Computed values

Task: estimate the G0W0@ωB97X-D3(BJ)//ωB97X-D3(BJ) result for gaseous Ru(allyl)2(cod) (name: bis(allyl)(1,5-cyclooctadiene)ruthenium) (remark: not checked against measurements).
Answer: binding energy of occupied level 25 counted down from the HOMO, degenerate levels counted once 18.3 eV, binding energy of occupied level 26 counted down from the HOMO, degenerate levels counted once 18.4 eV, binding energy of occupied level 27 counted down from the HOMO, degenerate levels counted once 19.3 eV, binding energy of occupied level 28 counted down from the HOMO, degenerate levels counted once 21.3 eV, binding energy of occupied level 29 counted down from the HOMO, degenerate levels counted once 21.8 eV and binding energy of occupied level 30 counted down from the HOMO, degenerate levels counted once 24.0 eV

Task: estimate the G0W0@ωB97X-D3(BJ)//ωB97X-D3(BJ) result for gaseous MnCp(CO)(CNMe) (name: carbonyl(cyclopentadienyl)(methyl isocyanide)manganese) (remark: not checked against measurements; a ground state's spin is unsure).
Answer: binding energy of occupied level 25 counted down from the HOMO, degenerate levels counted once 30.0 eV and binding energy of occupied level 26 counted down from the HOMO, degenerate levels counted once 32.8 eV

Task: estimate the G0W0@ωB97X-D3(BJ)//ωB97X-D3(BJ) result for gaseous Ni(OH)(Me-amd) (name: (N,N'-dimethylacetamidinato)(hydroxo)nickel) (remark: not checked against measurements).
Answer: binding energy of occupied level 25 counted down from the HOMO, degenerate levels counted once 15.3 eV, binding energy of occupied level 26 counted down from the HOMO, degenerate levels counted once 15.5 eV, binding energy of occupied level 27 counted down from the HOMO, degenerate levels counted once 15.8 eV, binding energy of occupied level 28 counted down from the HOMO, degenerate levels counted once 15.8 eV, binding energy of occupied level 29 counted down from the HOMO, degenerate levels counted once 16.4 eV and binding energy of occupied level 30 counted down from the HOMO, degenerate levels counted once 16.5 eV